Relaxed structures from a DFT study of randomly placed Cl atoms on Si sites in RhSi (Pnma); 6.0 per 100 lattice sites, or 12% of the Si sites

They can include metastable forms, forms that only their symmetry keeps from distorting, and reference structures, such as a clean host or a free molecule. Many lattices were held, and may come from another functional. Learned potentials proposed many of the starting structures, and made any amorphous part.

A periodic cell (12 Cl, 100 Rh and 88 Si atoms), relaxed in PBEsol with the lattice free:
200
Lattice="-5.5283 13.0009 -0.0183 -11.0403 -6.4839 -6.1921 -5.5373 -3.2738 12.4443" pbc="T T T"
Si -14.892 2.299 -5.851
Si -15.052 5.666 -5.624
Rh -10.876 -5.548 -5.028
Rh -10.954 -2.139 -4.969
Rh -13.789 4.012 -4.362
Rh -13.732 -2.16 -4.279
Rh -13.799 0.86 -4.333
Rh -13.757 7.318 -4.318
Si -12.119 5.693 -3.551
Cl -12.242 -3.958 -3.506
Si -12.125 2.42 -3.473
Si -12.101 8.937 -3.476
Si -12.115 -0.632 -3.405
Si -15.528 4.019 -2.766
Si -9.955 -5.801 -2.714
Si -10.055 0.847 -2.687
Cl -9.945 4.036 -2.713
Si -10.058 7.271 -2.722
Cl -9.911 -2.465 -2.632
Si -15.584 0.855 -2.616
Rh -13.897 -4.098 -1.852
Rh -13.841 5.607 -1.88
Rh -8.337 -4.212 -1.81
Rh -13.866 -0.732 -1.784
Rh -8.34 -0.669 -1.83
Rh -8.31 2.353 -1.795
Rh -13.858 2.484 -1.824
Rh -8.33 5.724 -1.828
Rh -8.27 8.657 -1.732
Rh -5.556 2.546 -1.264
Rh -5.544 5.622 -1.254
Rh -16.586 5.655 -1.254
Rh -11.118 -4.328 -1.212
Rh -5.588 -0.701 -1.204
Rh -11.12 2.377 -1.189
Rh -16.624 2.557 -1.226
Rh -11.12 5.743 -1.21
Rh -11.224 8.783 -1.2
Rh -11.149 -0.663 -1.121
Si -7.222 10.557 -0.559
Si -12.8 -2.433 -0.457
Si -7.315 -2.418 -0.482
Si -1.604 0.879 -0.468
Si -12.812 -5.754 -0.374
Si -7.254 0.813 -0.378
Si -12.827 0.877 -0.352
Si -12.791 4.064 -0.353
Si -7.314 4.055 -0.364
Si -12.799 7.221 -0.37
Si -18.326 4.092 -0.336
Si -7.21 7.127 -0.327
Si -9.316 -4.153 0.413
Si -14.849 -4.121 0.371
Si -3.761 -0.856 0.418
Si -14.873 2.516 0.436
Si -9.319 5.612 0.429
Si -14.831 5.657 0.377
Si -3.777 5.734 0.375
Cl -9.425 8.86 0.363
Si -14.817 -0.81 0.508
Si -9.34 -0.819 0.468
Si -9.3 2.445 0.456
Cl -3.853 2.47 0.495
Rh -10.988 -2.604 1.115
Rh -5.45 10.298 1.091
Rh -16.537 -2.504 1.241
Rh -5.53 -2.386 1.193
Rh -11.023 -5.75 1.287
Rh -5.522 0.716 1.29
Rh -16.573 0.885 1.279
Rh -11.011 0.958 1.279
Rh -11.031 4.041 1.266
Rh -16.557 4.157 1.293
Rh -5.522 4.239 1.322
Rh -5.507 7.244 1.303
Rh -11.046 7.102 1.362
Rh -13.78 -5.685 1.833
Rh -13.77 -2.629 1.802
Rh -8.267 -2.498 1.802
Rh -8.256 0.809 1.848
Rh -2.769 0.773 1.778
Rh -13.792 7.246 1.844
Rh -8.224 10.435 1.787
Rh -13.828 0.97 1.86
Rh -13.798 4.097 1.912
Rh -8.276 4.069 1.904
Rh -19.31 4.217 1.899
Rh -8.254 7.185 1.95
Si -17.558 -0.854 2.63
Si -12.029 8.894 2.64
Cl -6.795 12.142 2.567
Si -12.027 -4.117 2.714
Si -6.576 -0.867 2.66
Cl -12.155 -0.805 2.653
Si -17.61 2.527 2.677
Si -6.506 2.464 2.667
Si -6.559 8.861 2.731
Si -12.069 2.499 2.764
Si -12.061 5.619 2.809
Si -17.577 5.732 2.788
Si -6.582 5.698 2.814
Si -4.537 -2.486 3.424
Si -15.538 -5.651 3.482
Si -9.994 -5.656 3.54
Si -15.531 -2.51 3.457
Si -9.963 -2.493 3.46
Si -15.605 0.796 3.538
Si -9.941 0.833 3.526
Si -4.6 0.775 3.526
Si -10.043 4.032 3.582
Si -15.56 4.122 3.591
Si -4.54 4.106 3.587
Si -10.052 7.304 3.604
Rh -8.276 -4.049 4.327
Rh -8.32 -0.856 4.306
Rh -8.287 2.44 4.344
Rh -19.471 2.564 4.28
Rh -13.856 -7.116 4.403
Rh -13.805 -4.096 4.385
Rh -2.843 -0.876 4.353
Rh -13.837 -0.834 4.371
Rh -13.836 2.42 4.385
Rh -13.812 5.722 4.418
Rh -8.333 5.665 4.437
Rh -8.323 8.988 4.36
Rh -16.57 -0.98 4.89
Rh -5.564 -0.899 4.925
Rh -16.565 2.447 4.91
Rh -5.558 2.415 4.947
Rh -11.057 9.023 4.947
Rh -16.603 -7.174 5.036
Rh -16.564 -4.052 4.969
Rh -11.063 -3.974 4.959
Rh -11.052 -0.846 4.968
Rh -11.077 2.312 4.958
Rh -5.564 5.715 5.025
Rh -16.556 5.847 4.999
Rh -11.068 5.665 5.069
Cl -18.307 0.752 5.706
Si -18.288 -2.53 5.846
Si -12.79 -2.443 5.84
Si -7.271 -2.433 5.825
Si -12.806 0.792 5.813
Si -7.274 0.778 5.761
Si -12.795 4.038 5.803
Si -7.278 4.044 5.825
Cl -18.307 4.066 5.82
Si -7.301 7.337 5.817
Si -12.717 7.377 5.779
Si -12.745 -5.606 5.916
Si -9.309 -3.957 6.549
Si -14.787 -3.989 6.622
Si -14.843 -0.836 6.556
Si -9.305 -0.814 6.564
Si -3.807 -0.814 6.576
Si -14.833 2.408 6.585
Si -9.293 2.383 6.573
Si -9.271 9.028 6.619
Si -14.901 -7.177 6.69
Si -14.743 5.711 6.667
Si -9.32 5.655 6.691
Rh -5.518 0.737 7.434
Rh -16.559 0.767 7.353
Rh -10.977 3.878 7.409
Rh -10.966 7.56 7.412
Rh -11.006 -5.683 7.522
Rh -16.545 -2.4 7.512
Rh -11.027 -2.441 7.498
Rh -5.494 -2.396 7.514
Rh -11.046 0.766 7.473
Rh -16.51 4.097 7.548
Rh -13.733 7.593 7.916
Rh -13.791 0.779 8.037
Rh -8.275 0.781 8.029
Rh -13.724 -5.686 8.124
Rh -13.801 -2.359 8.095
Rh -8.268 -2.39 8.082
Rh -13.79 3.896 8.051
Rh -8.246 3.954 8.058
Rh -8.227 7.313 8.06
Si -12.078 2.364 8.937
Si -6.524 2.378 8.897
Si -12.128 -3.966 8.951
Si -12.08 -0.823 8.963
Si -6.56 -0.789 8.961
Cl -12.296 5.715 8.963
Si -12.085 9.092 8.977
Cl -9.86 -5.654 9.733
Si -10.061 -2.375 9.74
Si -10.027 0.802 9.664
Si -10.008 3.875 9.665
Si -4.503 -2.344 9.788
Cl -9.842 7.279 9.76
Rh -8.328 5.378 10.53
Rh -8.334 -3.86 10.639
Rh -8.296 -0.744 10.572
Rh -8.305 2.34 10.57
Rh -11.099 5.357 11.199
Rh -11.136 8.969 11.252
Si -7.186 0.893 12.072

A periodic cell (12 Cl, 100 Rh and 88 Si atoms), relaxed in PBEsol with the lattice free:
200
Lattice="11.0784 -0.0218 6.2058 5.5524 0.0183 -12.4352 -0.014 16.2305 -0.0282" pbc="T T T"
Rh 5.528 0.905 -11.208
Rh 5.535 3.941 -11.153
Rh 5.552 10.566 -11.171
Rh 5.572 7.516 -11.15
Rh 5.631 13.522 -11.054
Rh 8.303 0.871 -10.623
Rh 8.309 10.555 -10.573
Rh 8.341 3.915 -10.518
Rh 8.341 7.553 -10.516
Rh 8.379 13.604 -10.519
Si 9.796 5.782 -9.872
Si 10.017 15.358 -9.889
Si 9.98 2.39 -9.819
Si 4.564 5.703 -9.798
Si 4.567 15.411 -9.764
Si 4.481 2.405 -9.738
Si 4.513 8.982 -9.675
Si 9.966 9.014 -9.686
Si 9.982 12.101 -9.674
Si 4.507 12.137 -9.625
Si 6.549 0.807 -8.956
Si 6.529 4.033 -8.915
Si 6.529 7.338 -8.879
Si 6.506 10.562 -8.883
Si 6.597 13.779 -8.869
Rh 8.234 5.7 -8.159
Rh 8.269 15.458 -8.193
Rh 8.276 2.399 -8.088
Rh 8.231 9.001 -8.024
Rh 8.258 12.063 -8.014
Rh 11.009 2.247 -7.471
Rh 5.519 2.404 -7.484
Rh 5.509 5.651 -7.495
Rh 5.522 15.442 -7.496
Rh 10.999 15.434 -7.547
Rh 10.967 5.712 -7.365
Rh 5.499 8.929 -7.433
Rh 10.949 8.965 -7.368
Rh 5.508 12.222 -7.405
Rh 10.995 12.325 -7.426
Si 14.83 4.033 -6.655
Si 9.363 4.064 -6.704
Si 9.333 7.307 -6.663
Si 9.264 13.822 -6.677
Cl 15.14 13.817 -6.705
Si 3.843 0.836 -6.561
Si 9.328 0.8 -6.645
Si 14.814 0.847 -6.642
Si 3.807 4.041 -6.649
Si 3.813 7.26 -6.646
Si 14.879 7.342 -6.589
Si 9.348 10.533 -6.551
Si 14.863 10.531 -6.617
Si 3.773 10.556 -6.647
Si 3.805 13.879 -6.597
Si 7.315 2.473 -5.879
Si 7.297 5.633 -5.906
Si 7.288 15.438 -5.914
Si 12.763 15.423 -5.91
Si 12.814 2.376 -5.803
Si 12.799 5.684 -5.764
Si 7.287 8.901 -5.772
Si 12.825 8.932 -5.799
Si 7.278 12.189 -5.769
Si 12.785 12.221 -5.82
Rh 5.579 3.994 -4.972
Rh 11.112 3.988 -5.043
Rh 5.57 7.208 -4.994
Rh 11.12 7.363 -4.988
Rh 5.571 10.546 -4.974
Rh 11.088 10.622 -4.98
Rh 11.099 13.826 -4.997
Rh 11.081 0.748 -4.943
Rh 5.566 0.845 -4.902
Rh 5.562 13.955 -4.935
Rh 8.36 0.835 -4.463
Rh 13.858 0.688 -4.4
Rh 2.827 0.881 -4.369
Rh 13.869 4.035 -4.413
Rh 2.8 4.076 -4.364
Rh 8.361 4.076 -4.422
Rh 8.331 7.182 -4.428
Rh 2.813 7.26 -4.397
Rh 13.895 7.321 -4.367
Rh 2.826 10.513 -4.382
Rh 13.878 10.633 -4.402
Rh 2.782 13.833 -4.356
Rh 8.313 13.884 -4.411
Rh 8.348 10.565 -4.291
Rh 13.88 13.819 -4.347
Si 10.103 5.645 -3.585
Si 9.939 8.845 -3.624
Si 4.555 8.882 -3.576
Si 4.538 12.197 -3.571
Si 9.952 12.279 -3.596
Si 4.454 2.509 -3.48
Si 10.104 2.454 -3.528
Si 4.51 5.653 -3.515
Si 4.417 15.422 -3.452
Si 10.069 15.413 -3.499
Si 6.587 4.137 -2.778
Si 12.134 4.067 -2.794
Si 12.128 7.203 -2.792
Si 6.546 7.261 -2.783
Si 12.153 13.872 -2.786
Cl 6.809 0.826 -2.662
Si 12.088 0.808 -2.688
Si 6.556 10.523 -2.724
Si 6.53 13.773 -2.738
Cl 12.151 10.521 -2.647
Rh 13.838 2.368 -1.884
Rh 8.386 2.681 -1.884
Rh 13.86 5.638 -1.923
Rh 2.777 5.722 -1.872
Rh 8.301 5.678 -1.88
Rh 8.245 8.719 -1.946
Rh 2.772 8.856 -1.897
Rh 2.755 12.158 -1.899
Rh 8.235 12.308 -1.916
Rh 8.369 15.264 -1.871
Rh 13.856 15.477 -1.865
Rh 2.691 2.693 -1.798
Rh 13.835 8.812 -1.839
Rh 13.844 12.291 -1.805
Rh 2.721 15.179 -1.83
Rh 11.108 2.563 -1.277
Rh 5.527 5.692 -1.267
Rh 11.097 5.675 -1.292
Rh 11.05 8.653 -1.276
Rh 5.53 8.887 -1.315
Rh 5.515 12.144 -1.282
Rh 11.082 12.36 -1.297
Rh 11.101 15.337 -1.266
Rh 5.374 2.614 -1.243
Rh 5.353 15.231 -1.173
Si 3.774 0.849 -0.584
Si 9.52 0.848 -0.583
Cl 9.58 10.513 -0.619
Si 3.814 10.514 -0.463
Si 9.415 4.169 -0.378
Si 9.366 7.226 -0.401
Si 3.849 7.35 -0.409
Si 3.818 13.65 -0.359
Si 9.406 13.753 -0.404
Si 3.84 4.13 -0.348
Cl 7.155 2.418 0.31
Si 12.891 5.642 0.319
Si 7.273 8.934 0.319
Si 1.751 9.011 0.322
Si 7.276 12.03 0.349
Si 1.773 12.065 0.326
Cl 1.521 15.385 0.345
Si 1.713 2.426 0.368
Si 12.855 2.471 0.353
Si 7.288 5.774 0.355
Si 12.855 8.855 0.405
Si 12.884 12.182 0.429
Cl 7.171 15.368 0.355
Si 12.862 15.419 0.367
Cl 1.59 5.729 0.459
Rh 11.159 0.835 1.135
Rh 5.457 0.813 1.23
Rh 11.136 7.192 1.236
Rh 5.54 7.415 1.2
Rh 5.535 10.461 1.168
Rh 11.18 10.549 1.184
Rh 11.138 4.061 1.258
Rh 5.511 4.367 1.283
Rh 5.576 13.469 1.32
Rh 11.12 13.852 1.262
Rh 8.463 0.862 1.847
Rh 8.39 7.393 1.794
Rh 8.419 4.274 1.912
Rh 8.381 10.448 1.908
Rh 8.378 13.548 1.863
Si 9.875 15.395 2.542
Si 9.936 2.5 2.627
Si 10.068 5.705 2.736
Si 10.156 8.896 2.658
Si 10.089 12.122 2.661
Si 6.543 0.751 3.417
Si 12.13 7.304 3.45
Si 12.155 10.471 3.428
Cl 12.106 0.842 3.484
Cl 6.589 4.046 3.501
Si 12.064 4.123 3.477
Cl 6.61 7.298 3.501
Si 12.051 13.69 3.485
Si 6.541 13.806 3.496
Cl 6.715 10.588 3.586
Rh 8.151 15.482 4.198
Rh 8.233 2.335 4.348
Rh 8.365 8.896 4.436
Rh 8.275 12.212 4.406
Rh 8.341 5.72 4.478
Rh 10.884 15.508 4.745
Rh 11.051 5.739 4.921
Rh 11.088 8.91 4.909
Rh 11.08 11.947 4.885
Rh 10.972 2.541 4.958

A periodic cell (12 Cl, 100 Rh and 88 Si atoms), relaxed in PBEsol with the lattice free:
200
Lattice="5.5462 -9.7366 -6.2302 -11.0321 -9.7135 0.0173 -5.5282 6.5134 -12.4765" pbc="T T T"
Rh -10.997 -12.061 -17.477
Rh -5.449 -8.711 -17.368
Rh -5.445 -5.671 -17.405
Rh -8.236 -11.94 -16.917
Rh -2.694 -5.499 -16.851
Rh -2.744 -2.312 -16.922
Rh -8.219 -8.872 -16.81
Si -12.029 -10.487 -15.969
Si -6.466 -10.441 -16.002
Si -6.518 -4.082 -15.959
Si -1.007 -3.907 -16.04
Si -12.054 -7.376 -15.864
Si -6.481 -7.245 -15.885
Si -4.506 -2.38 -15.271
Si -9.993 -12.036 -15.249
Si -9.982 -8.918 -15.173
Si -4.533 0.771 -15.201
Si -4.483 -8.899 -15.108
Si -10.024 -5.719 -15.083
Si -4.453 -5.605 -15.134
Rh -2.788 -3.869 -14.389
Rh -8.297 -0.79 -14.424
Rh -8.326 -13.693 -14.346
Rh -8.26 -10.502 -14.325
Rh -8.258 -7.328 -14.261
Rh -2.774 -7.289 -14.274
Rh -8.319 -4.017 -14.304
Rh -2.781 -0.778 -14.342
Rh -13.828 -7.419 -14.246
Rh -0.038 -3.932 -13.8
Rh -5.567 -0.864 -13.775
Rh -5.527 -10.614 -13.734
Rh -11.033 -10.523 -13.699
Rh -11.037 -7.394 -13.668
Rh -5.484 -7.247 -13.682
Rh -11.1 -4.055 -13.683
Rh -5.544 -3.955 -13.733
Rh -5.535 2.376 -13.659
Rh -0.092 -6.988 -13.642
Si -12.805 -2.364 -12.961
Si -1.664 -8.969 -12.892
Si -12.8 -5.712 -12.916
Si -7.26 -5.654 -12.885
Si -1.803 -5.519 -12.928
Si -7.248 -2.448 -12.889
Si -1.734 -2.354 -12.853
Si -7.195 0.787 -12.878
Si -7.246 -12.092 -12.84
Si -12.752 -8.953 -12.786
Si -7.196 -8.912 -12.817
Si -9.311 -13.651 -12.145
Si -3.764 -10.603 -12.122
Si -9.246 -10.497 -12.066
Si -9.342 -4.093 -12.096
Si -14.766 -3.954 -12.064
Si -3.792 -3.942 -12.125
Si -3.782 -0.826 -12.138
Si -9.253 -7.325 -12.008
Si -3.695 -7.278 -12.02
Cl -9.443 -0.786 -12.019
Si -3.819 2.389 -12.027
Si -9.219 2.521 -12.022
Cl 1.406 -7.315 -11.83
Rh -11.007 -5.827 -11.251
Rh -10.996 -2.392 -11.26
Rh -5.458 0.639 -11.269
Rh -5.433 4.278 -11.306
Rh -5.462 -12.098 -11.19
Rh 0.127 -9.255 -11.235
Rh -5.504 -8.92 -11.186
Rh -5.498 -5.692 -11.247
Rh 0.049 -5.364 -11.217
Rh 0.04 -2.382 -11.212
Rh -5.49 -2.344 -11.248
Rh -10.987 -8.959 -11.127
Rh -2.699 -9.125 -10.759
Rh -13.786 -5.76 -10.667
Rh -2.74 -5.442 -10.705
Rh -8.185 -15.065 -10.612
Rh -8.238 -12.165 -10.612
Rh -2.696 -12.223 -10.618
Rh -8.283 -5.597 -10.629
Rh -8.24 -2.541 -10.597
Rh -2.722 -2.377 -10.611
Rh -2.696 0.724 -10.599
Rh -8.212 0.836 -10.58
Rh -8.237 -8.952 -10.498
Cl -6.81 -17.046 -10.012
Cl -12.164 -4.017 -9.865
Si -6.63 -7.23 -9.83
Cl -1.205 -7.211 -9.798
Si -6.554 -4.03 -9.823
Si -6.619 -0.89 -9.764
Si -6.493 -13.697 -9.698
Si -0.986 -10.652 -9.693
Si -6.568 -10.573 -9.732
Si -12.064 -7.339 -9.7
Si -1.014 -3.918 -9.706
Si -0.978 -0.824 -9.673
Cl -6.653 2.451 -9.736
Si -4.527 -5.471 -9.091
Si -4.453 -15.362 -8.993
Si -4.459 -12.25 -8.978
Si -10.015 -5.661 -8.952
Si 1.098 -5.528 -8.951
Si -4.536 -2.463 -9.035
Si -9.982 -2.378 -8.975
Si -4.494 4.209 -9.012
Si -9.997 -12.138 -8.946
Cl -4.358 0.833 -8.854
Si 1.09 -8.999 -8.849
Si -9.983 -8.875 -8.842
Cl -4.151 -8.902 -8.792
Rh -2.749 -13.798 -8.072
Rh -8.295 -10.711 -8.105
Rh 2.757 -7.227 -8.145
Rh -8.401 -7.126 -8.131
Rh -2.877 -6.81 -8.125
Rh -8.339 -4.033 -8.126
Rh -2.799 -3.976 -8.109
Rh -8.323 -0.82 -8.141
Rh -2.76 2.651 -8.088
Rh -8.281 -13.695 -8.045
Rh -2.795 -10.821 -8.049
Rh -2.771 -1.027 -8.033
Rh 0.064 -7.134 -7.579
Rh -5.725 -6.85 -7.623
Rh -5.479 -16.923 -7.464
Rh -5.519 -13.832 -7.462
Rh 0.029 -10.683 -7.485
Rh -11.039 -10.546 -7.452
Rh -5.579 -4.006 -7.52
Rh -0.009 -4.033 -7.459
Rh -11.069 -3.946 -7.496
Rh -5.604 -1.011 -7.472
Rh -5.6 -10.894 -7.417
Rh -11.108 -7.179 -7.438
Cl -6.844 -8.905 -6.819
Si -1.731 0.789 -6.755
Cl -1.678 -8.913 -6.665
Si 3.776 -8.88 -6.7
Si -7.248 -15.389 -6.602
Si -1.676 -15.363 -6.559
Si -12.759 -5.532 -6.643
Si -7.322 -5.532 -6.579
Si -1.681 -5.533 -6.603
Si -1.668 -2.474 -6.558
Si -7.292 -2.446 -6.628
Si -7.213 -12.312 -6.479
Si -1.687 -12.273 -6.536
Si -3.739 -16.934 -5.872
Si 1.722 -7.28 -5.925
Cl -4.041 -7.248 -5.902
Si -9.336 -4.006 -5.879
Si -3.758 -3.984 -5.87
Si -3.764 -0.949 -5.862
Si -3.736 -13.823 -5.805
Si -3.813 -10.75 -5.769
Si 1.808 -10.528 -5.844
Si -9.368 -7.163 -5.808
Si 1.758 -4.133 -5.817
Cl -9.295 -10.43 -5.738
Rh 0.045 -8.952 -4.975
Rh -10.983 -8.924 -5.005
Rh 0.033 -5.709 -4.979
Rh -10.969 -5.478 -5.039
Rh -5.483 -2.467 -4.954
Rh -5.471 -15.374 -4.944
Rh -5.459 -12.31 -4.869
Rh -5.474 -5.445 -4.932
Rh 0.056 -2.608 -4.869
Rh -5.469 -9.161 -4.813
Rh 2.786 -5.748 -4.385
Rh -8.226 -5.618 -4.379
Rh -2.693 -12.227 -4.284
Rh -2.692 -9.136 -4.304
Rh -8.234 -8.663 -4.297
Rh -2.689 -5.536 -4.34
Rh -2.707 -2.465 -4.326
Rh -2.669 0.48 -4.35
Rh -8.188 -12.385 -4.218
Si -1.075 -7.316 -3.559
Si -6.449 -7.242 -3.553
Si -6.564 -10.655 -3.47
Si -0.924 -0.895 -3.502
Si -0.986 -4.112 -3.441
Si -6.523 -4.018 -3.43
Si -4.494 -8.977 -2.689
Si -9.902 -8.81 -2.672
Si -4.477 -5.643 -2.711
Si -4.465 -2.487 -2.678
Si 1.029 -2.473 -2.584
Rh -8.298 -10.555 -1.888
Rh -8.252 -7.13 -1.868
Rh -2.756 -4.119 -1.788
Rh -2.745 -0.892 -1.844
Rh -5.531 -7.262 -1.3
Rh 0.004 -0.646 -1.305
Rh -5.509 -4.074 -1.199
Si -1.67 -2.43 -0.417
